A free-standing 1.16 nm thick (110) film of Ag (Fm$\bar{3}$m) (8 atomic layers) was studied in RPBE on rescaled r2SCAN geometries (remark: not checked against measurements), where its excess energy over the bulk crystal (0 K) equals 0.130 eV/atom and its excess energy per nominal surface area (0 K) equals 0.66 J/m².
Within r2SCAN, a free-standing 0.86 nm thick (0001) film of Os (P63/mmc) (4 atomic layers) (remark: not checked against measurements) is found to have an excess energy over the bulk crystal (0 K) of 0.653 eV/atom and an excess energy per nominal surface area (0 K) of 3.22 J/m².
Within r2SCAN on rescaled PBEsol geometries, a free-standing 1.8 nm thick (110) film of CoAl (Pm-3m) (9 atomic layers) (remark: not checked against measurements) is found to have an excess energy over the bulk crystal (0 K) of 0.190 eV/atom and an excess energy per nominal surface area (0 K) of 2.43 J/m².
Within PBEsol on rescaled r2SCAN geometries, a free-standing 1.1 nm thick (111) film of Rh (Fm$\bar{3}$m) (5 atomic layers) (remark: not checked against measurements) is found to have an excess energy over the bulk crystal (0 K) of 0.372 eV/atom and an excess energy per nominal surface area (0 K) of 2.41 J/m².
Within r2SCAN, a free-standing 0.21 nm thick (001) film of Si2 Ti1 (Fddd) (with a the shortest axis and c the longest, 1 atomic layer) (remark: not checked against measurements; magnetic here, unlike the bulk, perhaps spuriously) is found to have an excess energy over the bulk crystal (0 K) of 1.574 eV/atom and an excess energy per nominal surface area (0 K) of 1.92 J/m².
A free-standing 1.16 nm thick (100) film of Ir (Fm$\bar{3}$m) (6 atomic layers) was studied in r2SCAN (remark: not checked against measurements), where its excess energy over the bulk crystal (0 K) equals 0.479 eV/atom and its excess energy per nominal surface area (0 K) equals 3.10 J/m².
Within r2SCAN, a free-standing 0.57 nm diameter [100] nanowire of Si2 W1 (I4/mmm) (6 atoms per repeat, as W2Si4) (remark: not checked against measurements; partly reconstructed from the ideal cut) is found to have an excess energy over the bulk crystal (0 K) of 1.563 eV/atom and an excess energy per nominal surface area (0 K) of 2.63 J/m².
A free-standing 1.35 nm diameter [100] nanowire of Al2 Cu1 (I4/mcm) (60 atoms per repeat, as Al40Cu20) was studied in r2SCAN (remark: not checked against measurements; partly reconstructed from the ideal cut), where its excess energy over the bulk crystal (0 K) equals 0.394 eV/atom and its excess energy per nominal surface area (0 K) equals 1.49 J/m².
Within RPBE on rescaled r2SCAN geometries, a free-standing 1.11 nm thick (0001) film of Mo1 P1 (P$\bar{6}$m2) (7 atomic layers, both faces Mo-terminated) (remark: not checked against measurements) is found to have an excess energy over the bulk crystal (0 K, surplus atoms referred to Mo metal) of 0.484 eV/atom and an excess energy per nominal surface area (0 K, surplus atoms referred to Mo metal) of 2.96 J/m².
Within r2SCAN, a free-standing 0.45 nm thick (110) film of Mo (Im$\bar{3}$m) (2 atomic layers) (remark: not checked against measurements) is found to have an excess energy over the bulk crystal (0 K) of 1.277 eV/atom and an excess energy per nominal surface area (0 K) of 2.91 J/m².
A free-standing 0.94 nm diameter [110] nanowire of NiAl (Pm-3m) (24 atoms per repeat, as Al12Ni12) was studied in PBEsol on rescaled r2SCAN geometries (remark: not checked against measurements), where its excess energy over the bulk crystal (0 K) equals 0.713 eV/atom and its excess energy per nominal surface area (0 K) equals 2.29 J/m².
A free-standing 1.77 nm thick (110) film of Cu (Fm$\bar{3}$m) (14 atomic layers) was studied in PBEsol on rescaled r2SCAN geometries (remark: not checked against measurements), where its excess energy over the bulk crystal (0 K) equals 0.151 eV/atom and its excess energy per nominal surface area (0 K) equals 1.88 J/m².